Calculated properties

- MgIn₄Sn in P6̄m2: r2SCAN meta-GGA unscreened Drude ħω_p 8.56 eV, lowest bulk plasmon energy 11.49 eV, plasmonic FOM (−Re ε/Im ε) at 633 nm 2.8, solar absorptance αs (opaque) 9 %, daylight transmission at 10 nm thickness 14 %, width of the hyperbolic region 0.00 eV